Calculated properties

orthorhombic tridymite (SiO2) in C2221, (110) surface, 13.2 Å film; HSEsol; valence band maximum below the vacuum level 7.68 eV; vs experiment: SiO2 (amorphous): ionisation energy = 9.4 eV
Ba2ScNbO6 in P4/mmm; DFT (LDA); volume per atom 13.4 Å³/atom
GaNbO4 in Pmc21, neutral Ga vacancy, 24-atom cell; DFT (LDA); total spin magnetic moment of the cell 1 μB; max. atomic spin moment ms 0.617 μB
(1 1 0) CsCl-type RhAl surface, 6.4 Å film; DFT-PBE; surface formation energy 1.80 J m-2
(1 0 0) orthorhombic Hf1 O4 Zr1 surface in Cmmm, no. 65, 13.7 Å film; HSE06@PBE; calculated bandgap energy 5.63 eV
(0001) β-Ge3N4 surface in P63/m, no. 176, 7.8 Å film; HSE06@PBE; calculated bandgap energy 1.86 eV
InSbTe3 in R3m, sheet, 1 layer; optB88-vdW (remark: doubtful: it includes the strain energy of another functional's geometry); ΔHf -0.10 eV per atom
trigonal C1 Ge1 Si1 Sn1 in P3m1, no. 156; PBE+D3(BJ); electronic DOS in a window of about ±0.4 eV centered on the Fermi energy 0.087 states/eV per atom
SbAs in R3m, (11-20) surface, 18.3 Å film; DFT-PBEsol; surface formation energy 0.56 J m-2
(1 1 0) monoclinic Mo3 Ta2 W2 surface in C2/m, no. 12, 8.7 Å film; DFT (r2SCAN); average nearest-neighbour interatomic distance 2.644 Å; separation of the film's two opposite outermost atomic planes 7.676 Å; minimum interatomic distance 2.581 Å
cassiterite (SnO2), (1 0 0) face, 9.5 Å film; hybrid DFT (HSE06); EA 6.15 eV; vs experiment: SnO2 (P42/mnm): electron affinity = 4.3 eV
BaTaS3 in P63/mmc, neutral Ta vacancy, 30-atom cell, from the pure elements; PET-MAD-S 1.6 (machine-learned potential); formation energy 1.80 eV
trigonal Mg1 S1 Se1 Zn1 in P3m1, no. 156, neutral zinc-site vacancy (next to 3 S and 1 Se), 48-atom cell, from the pure elements; DFT-PBE; formation energy 4.00 eV
(1 0 0) orthorhombic Br3 Cs1 Sr1 surface in Pnma, no. 62, 8.4 Å film; HSE06@PBE; calculated lowest direct band-gap energy E_dir 5.346 eV
trigonal Co6 Ge6 Zr1 in P-31m, no. 162; DFT (r2SCAN); electronic DOS in a window of about ±0.4 eV centered on the Fermi energy 0.577 states/eV per atom
Pd3Cu in I4/mmm, (100) surface, 7.6 Å film; DFT (LDA) (remark: doubtful: it includes the strain energy of another functional's geometry); surface formation energy 2.10 J m-2
(0 1 0) orthorhombic As1 Mn2 P1 surface in Pmc21, no. 26, 5.9 Å film; DFT-PBEsol; vacuum work function 3.82 eV
tetragonal Be1 Cd1 P4 Sn2 in I-4, no. 82; PBE+D3(BJ) (remark: doubtful); effective mass of electrons 0.09 mₑ
RuIrGaAl in P4mm, (110) surface, 6.3 Å film; DFT-PBE; vacuum work function 4.91 eV
monoclinic S3 Se5 Sn4 in Cm, no. 8, two-dimensional (2D) nanosheet, 2 layers; PBE+D3(BJ); cleaving energy 0.37 J m-2
(0 0 1) perovskite YCrO3 surface, 10.4 Å film; DFT-PBEsol (remark: not the ground state); EA 3.45 eV
hexagonal Mg1 Se2 Zn1 in P63mc, no. 186; DFT-PBEsol; harmonic mean of the directional hole effective masses 0.330 mₑ
Nb1 S2 Se1 Te1 W1, two-dimensional (2D) nanosheet; DFT (r2SCAN) (remark: doubtful: it includes the strain energy of another functional's geometry); ΔHf -0.77 eV per atom
(10-11) ilmenite-type LiNbO3 surface, 4.3 Å film; vdW-DF2; valence band maximum below the vacuum level 7.35 eV
(1 0 0) tetragonal O6 Sr2 Ti1 Zr1 surface in I4/m, no. 87, 8.4 Å film; rigid-ion Morse (force field); surface formation energy 1.72 J m-2
tetragonal B4 C4 La1 Y1 in P4/m, no. 83; DFT-PBE; electronic DOS in a window of about ±0.4 eV centered on the Fermi energy 0.184 states/eV per atom
trigonal Ga2 P1 Sb1 in P3m1, no. 156, tellurium substituting for antimony, 1 in 9; MACE-MPA-0 (machine-learned potential); ΔE_sub -0.37 eV
(0 1 0) orthorhombic Al4 Ta1 Ti1 surface in Amm2, no. 38, 7.7 Å film; DFT (r2SCAN) (remark: doubtful: it includes the strain energy of another functional's geometry); surface formation energy 1.92 J m-2
(11-20) rhombohedral C1 Nb1 O1 V1 surface in R3m, no. 160, 7.6 Å film; DFT-PBEsol; vacuum work function 3.76 eV
Ta3W2C5 in Immm; revPBE; electronic DOS in a window of about ±0.4 eV centered on the Fermi energy 0.400 states/eV per atom
CeCo2Si2 in I4/mmm, neutral Ce vacancy, 25-atom cell; RPBE; electronic DOS in a window of about ±0.4 eV centered on the Fermi energy 1.237 states/eV per atom
trigonal Co2 Ni1 Si6 in P-3m1, no. 164, zinc substituting for silicon (next to 4 Co), 1 in 24; DFT-PBE; a-axis lattice constant 3.812 Å; lattice parameter c 9.328 Å; average bond length at the dopant site (4 nearest neighbors) 2.430 Å; per-atom volume change ΔV/V0 0.816 %